DFT results

Q: What does r2SCAN+rVV10//rev-vdW-DF2 give for the decomposition of surface-bound CH3CH(CH3)OH to surface-bound CH3CH(CH3)O and H on Ru(0001) with 5.9 coadsorbed CH3 per nm² (1.02 nm² cell) (remark: the same calculation in rev-vdW-DF2 missed its lab check on clean surfaces' barriers; any barrier to entering the layer is left out)?
A: The E_TS relative to the gas-phase reactant is -0.13 eV.